First-principles data

Lu2Ru3Si (R-3m); r2SCAN; density 11.26 g/cm^3; cohesive energy Ec 5.95 eV/atom; DOS at the Fermi level 0.653 per eV per atom
Heusler DyAg2In; r2SCAN; density 9.82 g/cm^3; energy above the convex hull of competing phases -35 meV/atom; DOS at the Fermi level 0.33 per eV per atom